Simulation summary

cassiterite (tin(IV) oxide), Mn on the Sn site, charge 0, spin 3/2, about D2h symmetry, nucleus: Sn with 6 O at 2.05 to 2.09 Å, 3.67 Å from the atom with the most spin, mean of 4 alike by PBEsol on HSE06 geometries (remark: the isotropic part lacks core polarization) -> isotropic ¹¹⁹Sn hyperfine coupling constant A_iso -11.6 MHz, A_dip(¹¹⁹Sn) (A∥ = A_iso + 2A_dip) -0.94 MHz